Calculations on a LiRhO2 (0001)/CuInSe2 (103) junction with r2SCAN+rVV10 yield a work of separation W_sep of 0.642 J/m², a shortest distance across the interface of 2.16 angstrom and a dipole-induced potential shift at the interface of -2.56 eV.
With r2SCAN+rVV10, we obtain for P42/mnm GeO2(101) on Pmc21 AlInN2(110) [wurtzite (10-10)], fit 2 a work of separation W_sep of 1.31 J/m², a shortest distance across the interface of 1.78 angstrom and a dipole-induced potential shift at the interface of 0.427 eV.
Calculations on the Cu (111)/single-layer MoSe2 junction with r2SCAN+rVV10 yield a W_ad (unrelaxed) of 0.913 J/m², an interfacial separation d_int of 2.49 angstrom, a work function Φ of the contact of 4.96 eV and a ΔE_vac on adding the sheet of -0.573 eV.
With r2SCAN+rVV10, we obtain for a Co2FeGa (110)/PrScO3 (100) junction a shortest distance across the interface of 1.92 angstrom and a dipole-induced potential shift at the interface of 1.05 eV.
Calculations on GeNbTe6 in Pm with DFT (r2SCAN) yield a theoretical E_g of 0.00 eV.
With DFT (r2SCAN), we obtain for a Mg3Se2S(101) slab in Cc a surface energy γ of 0.58 J/m².
With r2SCAN+rVV10, we obtain for C2/m CoGe(110) on P21/m ZrS3(001) a shortest distance across the interface of 2.10 angstrom and a dipole-induced potential shift at the interface of 0.00699 eV.
Calculations on a Zn2Sn2As3N(100) slab in C2 with DFT (r2SCAN) yield a surface energy γ of 0.69 J/m².